DFT results

Task: estimate the r2SCAN+rVV10 result for trigonal W2VSe4S2 (space group #156).
Answer: mean atomic volume 20.3 A^3/atom

Q: What does DFT-r2SCAN give for trigonal Ir2Rh4La9 (space group #165)?
A: The mean atomic volume is 29.7 A^3/atom.